Calculated properties

At the r²SCAN level, CuYS2 in #113 shows an ab-plane hole mass of 1.7 m₀ and a mh* along c of 0.92 m₀.

According to r²SCAN, Hf4AlN3 in #194 has a width of the hyperbolic region of 0.00 eV and an average interband ε₂ between 800 and 2500 nm of 44.

According to r²SCAN, ZnPd5Ti6 in #65 has a free-carrier plasma frequency of 4.09 eV, a root mean square (RMS) electron velocity on the Fermi surface of 3.47 ×10⁵ m/s, a ρ0 × λ of 10.8 ×10⁻¹⁶ Ω m², a lowest Drude plasma frequency of 3.68 eV, a max. plasma freq. of 4.58 eV and a figure of merit ρλ along the optimal transport axis of 9.30 ×10⁻¹⁶ Ω m².

At the r²SCAN level, Y2Ni3Si5 in Ibam shows a V/N of 14.9 Å³ per atom.

According to r²SCAN, Cs2CO3 in P63/mmc has a m*_DOS (electrons) of 0.53 m₀, a Nc at 300 K of 9.7e+18 cm⁻³, a splitting between the lowest and second-lowest conduction bands of 1.27 eV, an effective mass (holes) of 12 m₀, a m*_DOS,h of 12 m₀ and a VB effective density of states at 300 K of 9.8e+20 cm⁻³.

According to HSE, SnVO4 in I41md has a theoretical energy band gap of 2.76 eV.

According to r²SCAN, GaIr4Ti5 in #123 has a number of electrons in occupied 3d states per Ti atom of 2.9, a titanium 3d band centre (filled states only, Fermi level at zero) of -2.78 eV, a number of electrons in occupied 5d states per Ir atom of 8.0, an iridium 5d band centre (filled states only, Fermi level at zero) of -3.76 eV, a number of electrons in occupied 4s states per Ga atom of 1.2 and a gallium 4s band centre (filled states only, Fermi level at zero) of -7.55 eV.

At the r²SCAN+rVV10 level, Bi3Ca4Ba2F2 in #139 shows a ρλ product along the least favorable axis of 550 ×10⁻¹⁶ Ω m² and a charge-current spin polarization Pj of 59 %.

According to r²SCAN, Sc8C3OSe3 in #166 has a σ_abs/V for a small spherical nanoparticle in water at λ = 400–700 nm of 13 μm²/μm³ and a σ_abs/V for a small spherical nanoparticle in water at λ = 700–1350 nm of 10 μm²/μm³.

According to r²SCAN, BiIn4Mg in #63 has a D(EF) with spin-orbit interaction of 0.49 per eV per atom.

At the r²SCAN level, AlCuMg2 in #99 shows a ρλ product along the least favorable axis of 9.47 ×10⁻¹⁶ Ω m².

According to r²SCAN, SnNi7P2 in #139 has a color coordinate L* of 79, a color coordinate a* of 0.00, a b* value of 5 and a CIELAB chroma C* of 5.

At the r²SCAN+rVV10 shifted to the HSE06 gap level, FeC4PH12Br4 in F-43m shows a RI (long-wavelength limit) of 1.72, an ion-clamped dielectric constant of 2.96, a n at 589 nm of 1.78, a V-number of 14, an E_onset (direct absorption, α = 1/μm) of 3.32 eV and a theoretical absorption threshold measured from the band-gap energy of 0.05 eV.

At the r²SCAN level, V3RhS6 in #2 shows a number of electrons in occupied 4d states per Rh atom of 7.8, a rhodium 4d band centre (filled states only, Fermi level at zero) of -3.41 eV, a number of electrons in occupied 3d states per V atom of 3.7, a vanadium 3d band centre (filled states only, Fermi level at zero) of -2.39 eV, a number of electrons in occupied 3p states per S atom of 4.6 and a sulfur 3p band centre (filled states only, Fermi level at zero) of -3.88 eV.

At the r²SCAN level, AlCuCsF6 in #74 shows a V/N of 14.3 Å³ per atom.

At the r²SCAN level, InAu2Mg in #59 shows an enthalpy of formation of -0.41 eV/atom.

According to r²SCAN, NiCo2Ge2 in #51 has a N(EF) of 0.46 per eV per atom.

At the r²SCAN shifted to the HSE06 gap level, CdAgNaF4 in #74 shows a RI (long-wavelength limit) of 1.51, an ion-clamped dielectric constant of 2.29, a n at 589 nm of 1.53, a birefringence Δn at long wavelengths of 0.005, a Δn at 589 nm of 0.004 and a V-number of 46.

At the r²SCAN level, GaZn16Zr2 in #160 shows an ε2 at 3 eV excluding the intraband (Drude) term of 33 and an ε2 at 5 eV excluding the intraband (Drude) term of 6.6.

At the r²SCAN level, AgNiCa4 in #15 shows a nickel electric field gradient (Vzz) of 1.30 ×10²¹ V/m², a ηQ(Ni) of 0.18, a magnitude of e²qQ/h at the Ni site of 5.11 MHz, a highest Ni NQR frequency of 2.57 MHz, a silver electric field gradient (Vzz) of 2.41 ×10²¹ V/m² and a ηQ(Ag) of 0.74.

At the r²SCAN level, Rh3HoB2 in #191 shows a free-carrier plasma frequency of 4.79 eV, a root mean square (RMS) electron velocity on the Fermi surface of 5.65 ×10⁵ m/s, a ρ0 × λ of 12.9 ×10⁻¹⁶ Ω m², a lowest Drude plasma frequency of 2.92 eV, a max. plasma freq. of 7.19 eV and a figure of merit ρλ along the optimal transport axis of 6.16 ×10⁻¹⁶ Ω m².

According to r²SCAN, Al5Ga2La2 in #123 (remark: metallic, and in good metals electrons carry most of the heat) has a K/G of 1.41, a longitudinal elastic wave velocity (vl) of 5.37 km/s, a transverse elastic wave velocity vt of 3.24 km/s, a vm of 3.58 km/s, a Debye temperature of 386 K and a minimum phonon thermal conductivity of 0.86 W m⁻¹ K⁻¹.

At the r²SCAN level, Sr2FeC2N2 in #72 shows an E(VB) − E(VB−1) of 0.18 eV.

According to r²SCAN, MnMgRb2H6 in #164 has a shortest Mn–H distance of 1.70 Å, a shortest Mg–H distance of 1.99 Å and a shortest Rb–H distance of 2.95 Å.

At the r²SCAN level, Ce2PoO6 in P-3m1 shows a shortest Po–O distance of 2.34 Å and a shortest Ce–O distance of 2.35 Å.

At the r²SCAN level, RuYGe in #62 shows an ε2 at 0.5 eV excluding the intraband (Drude) term of 44, an ε2 at 0.75 eV excluding the intraband (Drude) term of 27, an ε2 at 1 eV excluding the intraband (Drude) term of 23, an ε2 at 1.25 eV excluding the intraband (Drude) term of 26, an ε2 at 1.5 eV excluding the intraband (Drude) term of 22 and an ε2 at 2 eV excluding the intraband (Drude) term of 16.

According to r²SCAN+rVV10, CeBr4 in #12 has a m*_DOS,h of 5.5 m₀, a VB effective density of states at 300 K of 3.3e+20 cm⁻³ and an E(VB) − E(VB−1) of 0.00 eV.

At the r²SCAN level, VLaN3 in #1 shows a number of electrons in occupied 5d states per La atom of 1.3, a centre of gravity of the occupied La 5d states with respect to the top of the valence band of -2.90 eV, a number of electrons in occupied 4f states per La atom of 0.2, a centre of gravity of the occupied La 4f states with respect to the top of the valence band of -1.88 eV, a number of electrons in occupied 3d states per V atom of 3.3 and a centre of gravity of the occupied V 3d states with respect to the top of the valence band of -3.17 eV.

According to r²SCAN+rVV10, Cs2SiSeS2 in #12 has an enthalpy of formation of -1.30 eV/atom.

At the r²SCAN level, U3NaCs4O12 in #229 shows a theoretical energy band gap of 0.00 eV.

At the r²SCAN+rVV10 level, the 121Sb Mössbauer resonance in RbSbS2 in #2 shows an average isomer shift relative to InSb of -3.66 mm/s.

According to r²SCAN, Sc2ZrCoCu2Al3 in Amm2 has a total magnetic moment per atom of 0.11 μB/atom.